Calculations on Pca2₁ ZrO₂ with 3.12% Ca on cation sites, compensated by vacancies on 1.56% of O sites (coherent with the (111) plane of the polar phase at -1% biaxial strain, in its own most stable orientation, one SQS supercell (Zr₃₁CaO₆₃)) with DFT-PBEsol (remark: not checked against measurements) yield a total energy relative to the ferroelectric orthorhombic (Pca2_1) film of 0.0 meV per formula unit.
Calculations on polar orthorhombic (Pca21) ZrO2 with Sc on 6.25% of the cation sites and compensating vacancies on 1.56% of the O sites (clamped to the polar phase's (001) plane at +2% biaxial strain, in its own lowest orientation, one quasi-random Zr30Sc2O63 cell) with r2SCAN+rVV10 (remark: not checked against measurements) yield a total energy relative to the ferroelectric orthorhombic (Pca2_1) film of -13.7 meV per formula unit.
With HSE06 on r2SCAN+rVV10 geometries, we obtain for monoclinic Hf₀.₅Zr₀.₅O₂, space group P21/c, doped with scandium (6.25% of cation sites) and containing 1.56% compensating oxygen vacancies (coherent with the (001) plane of the polar phase at -3% biaxial strain, in its own most stable orientation, one SQS supercell (Hf₁₅Zr₁₅Sc₂O₆₃)) (remark: not checked against measurements) a total energy relative to the ferroelectric orthorhombic (Pca2_1) film of -50.2 meV per formula unit.
Calculations on Hf₀.₅Zr₀.₅O₂:Ge (6.25 cat%) in the monoclinic P21/c phase (coherent with the (001) plane of the polar phase at -2% biaxial strain, in its own most stable orientation, one SQS supercell (Hf₁₅Zr₁₅Ge₂O₆₄)) with HSE06 on r2SCAN+rVV10 geometries (remark: not checked against measurements) yield a total energy relative to the ferroelectric orthorhombic (Pca2_1) film of -55.0 meV per formula unit.
Calculations on monoclinic ZrO₂, space group P21/c, doped with barium (3.12% of cation sites) and containing 1.56% compensating oxygen vacancies (coherent with the (001) plane of the polar phase at 0% biaxial strain, in its own most stable orientation, one SQS supercell (Zr₃₁BaO₆₃)) with r2SCAN+rVV10 (remark: not checked against measurements) yield a total energy relative to the ferroelectric orthorhombic (Pca2_1) film of -17.1 meV per formula unit.
With HSE06 on r2SCAN+rVV10 geometries, we obtain for monoclinic HfO₂, space group P21/c, doped with aluminum (6.25% of cation sites) and containing 1.56% compensating oxygen vacancies (coherent with the (111) plane of the polar phase at -2% biaxial strain, in its own most stable orientation, one SQS supercell (Hf₃₀Al₂O₆₃)) (remark: not checked against measurements; the polar phase is strongly distorted; the monoclinic phase is strongly distorted) a total energy relative to the ferroelectric orthorhombic (Pca2_1) film of -20.3 meV per formula unit.
Calculations on Si-substituted Pbca HfO₂ (antipolar orthorhombic), Si/(all cations) = 6.25% (coherent with the (111) plane of the polar phase at +1% biaxial strain, in its own most stable orientation, one SQS supercell (Hf₃₀Si₂O₆₄)) with DFT (r2SCAN) (remark: not checked against measurements) yield a total energy relative to the ferroelectric orthorhombic (Pca2_1) film of 34.1 meV per formula unit.
With r2SCAN+rVV10, we obtain for O-deficient monoclinic HfO₂ (P21/c) with 1.56% of O sites vacant and uncompensated (in-plane lattice fixed to that of the (001)-oriented polar phase under +2% biaxial strain, own lowest-energy orientation, Hf₃₂O₆₃ supercell) (remark: not checked against measurements) a total energy relative to the ferroelectric orthorhombic (Pca2_1) film of -70.4 meV per formula unit.